Calculated properties

Ga7 La3 Ru2 in Cmmm by r²SCAN => free-carrier plasma energy without interband screening 2.27 eV, minimum unscreened plasma energy over polarizations 2.11 eV, lowest plasmon excitation energy 13.22 eV, opaque-surface solar absorptance α$_{sol}$ 50 %, light transmittance τ$_v$ of a 10 nm layer 25 %, hyperbolic spectral bandwidth Δ(ħω) 0.00 eV
O7 P2 V1 in P2$_1$ by r2SCAN+U => volume magnetization μ$_{0M}$ 0.093 T